Simulation summary

compound; case; theory; remark; base-10 logarithm of the Arrhenius A factor for non-dissociative desorption in s⁻¹ at 250 °C; log10 of the rate constant for non-dissociative desorption in s⁻¹ at 250 °C
W(110) (clean surface); "HfCl4 adsorbed on a full inhibitor layer of iodoethane (bound by EtI → C2H4* + I* + ½ H2; 2.7 per nm²), less one molecule per cell,, supercell area of 1.48 nm²"; transition-state theory on r²SCAN+rVV10; "not checked against measurements; the inhibitors move aside, over an unknown barrier; the reference layer relaxed to a lower form; with estimated vibrations"; 18.3; -0.4